{"formula": "gaseous Sb(NEtMe)2(OH)⁻", "case": "doublet, anion of: bis(ethylmethylamido)(hydroxo)antimony", "xc": "ωB97X-D3(BJ)", "remark": "the ion is at best metastable", "stockholder (Hirshfeld) charge on Sb [e]": 0.17, "least positive Hirshfeld charge on one ethylmethylamido ligand [e]": -0.44, "most positive Hirshfeld charge on one ethylmethylamido ligand [e]": -0.36, "sum of Hirshfeld atomic charges over the OH ligand [e]": -0.36, "Hirshfeld spin density on Sb": 0.68, "lowest Hirshfeld spin population on one ethylmethylamido ligand": 0.09}